The reaction Mo(cht)(CO)3 → Mo(cht)(CO)2* + CO (Mo(cht)(CO)3 = tricarbonyl(cycloheptatriene)molybdenum) on SiOCH, modeled as methylated amorphous SiO2 with 2.8 Si-CH3 and 1.4 OH per nm² (surface cell area 1.45 nm², p = 10 Pa) was studied in transition-state theory on ωB97M-V//r2SCAN+rVV10 (remark: r2SCAN+rVV10 missed its lab check on sticking probabilities; one patch of a glass that a learned potential made; the slab may have a lower form; with estimated vibrations), where its common logarithm of the net per-site reaction rate in s⁻¹ at 150 °C, competition from other reactions ignored equals -11.1, its common logarithm of the net per-site reaction rate in s⁻¹ at 250 °C, competition from other reactions ignored equals -9.3, its common logarithm of the net per-site reaction rate in s⁻¹ at 350 °C, competition from other reactions ignored equals -8.0 and its common logarithm of the net per-site reaction rate in s⁻¹ at 450 °C, competition from other reactions ignored equals -7.0. Within transition-state theory on r2SCAN+rVV10, the reaction N-H* + HfI4 → N-HfI3* + HI at a full inhibitor layer of acetylacetone (enol) (bound by Hacac + NH2* → C5H7O2* + NH3; 3.4 per nm²), less one molecule per cell, on amorphous Si3N4 with 4.3 NH2 and 4.3 NH per nm² (1.16 nm² cell, gas at 10 Pa) (remark: not checked against measurements; from a constrained structure, not a true saddle; its edge-sharing tetrahedra may be unusually reactive; one patch of a glass that a learned potential made; the slab has a lower form; with estimated vibrations) is found to have a common logarithm of the net per-site reaction rate in s⁻¹ at 150 °C, competition from other reactions ignored of -25.2, a common logarithm of the net per-site reaction rate in s⁻¹ at 250 °C, competition from other reactions ignored of -18.2 and a common logarithm of the net per-site reaction rate in s⁻¹ at 350 °C, competition from other reactions ignored of -14.6.